Calculated properties

HSE03 predicts that Al3InAsSb3 (R3m) (remark: doubtful: it includes the strain energy of another functional's geometry) has an excess enthalpy over a mechanical mixture of P-43m In4AsSb3 and P-43m Al4AsSb3 of 6.466 meV per atom.